First-principles data

Crystal, Space group, Case, Method, Remark, Result
L12 Pt₃Sn, -, "Cd_Pt, 1 in every 24 substituted", r²SCAN+SOC, doubtful: it includes the strain energy of another functional's geometry, substitution energy 0.5 eV
yttrium orthoaluminate (YAlO₃), "Pmc2₁, #26", -, r²SCAN+D3(BJ)-ATM, -, mean electron mass 0.87 electron masses
(001) Pt₆Ni₅Zn surface, "Immm, #71", 5.7 Å thick layer, DFT (PBEsol), "doubtful: the k-mesh, or the interpolation on it, may be too coarse", net moment 0.3 μB per atom
ScCoFeGe2, I-4m2, "(100) surface, 7.7 Å film", HISS, -, density of states within about 0.2 eV of the Fermi level 0.229 states/eV per atom; spin polarisation near the Fermi level 30.14 %; largest spin moment on one atom 2.949 μB